First-principles data

With r²SCAN+rVV10, we obtain for Ba2AsCl (P63/mmc, #194) a bulk modulus B of 29 GPa.

With GGA-PBE, we obtain for Na3Li2Bi4 (I4/mmm, #139) (wavelength: 633, thickness: 10) a lowest plasma energy Ep over electric-field directions of 0.97 eV, a width of the transparency window above the lowest plasmon of 0.00 eV, a reflectance at 633 nm of 74 %, a plasmonic quality factor −ε1/ε2 at 633 nm of 1.65, a CIELAB lightness of 87 and a CIE a* of 0.00.